crystal	symmetry	theory	shear modulus [GPa]	Young's modulus [GPa]
NaB3O5	P21	r²SCAN+rVV10	52	131
ScPbCsO4	#11	r²SCAN+rVV10	25	65